Calculated properties

Compound & Functional & Remark & Length of the breaking C-H bond in the transition state [angstrom] & H–O distance in the transition state, forming bond [angstrom] & Imaginary frequency of the transition state (magnitude, rigid slab) [1/cm] & Total net Bader charge of the adsorbed species in the TS geometry [e] & ZPE correction to the forward barrier [eV] \\
\hline
the reaction cyclo[C(C(CH3)2)CHCHC(CH2)CHCH]* + O* → cyclo[C(C(CH2)(CH3))CHCHC(CH2)CHCH]* + OH* on Ru(0001) & rev-vdW-DF2 & the barrier may be too low, as DFT didn't follow the whole path & 1.47 & 1.14 & 893 & -1.06 & -0.07 \\